DFT results

Crystal  Symmetry  Case  Theory  Workfunction [eV]
Mg₄IrCu₂(0001) surface  R-3m  7.0 Å thick film  TASK  2.86